formula  space group  case  functional  remark  WF [eV]
AlRuNbMg  F-43m  (1 1 0)-oriented surface, slab thickness = 17.7 Å  WC  -  4.19
Ni2PtCo2  -  (001) film, film thickness ca. 8 Å, Miller indices {110} in the underlying tetragonal lattice, Fe substitution at the outermost Co positions  HSE06  -  3.45
LaPtGe3  P2/m  (100) surface, 17.0 Å film  HSE06  -  4.13
AuFe2Zr3  -  (101) film, ~9 Å thick, indexed on the ordered crystal's axes, outermost Fe replaced by Co  HSE06  doubtful  3.83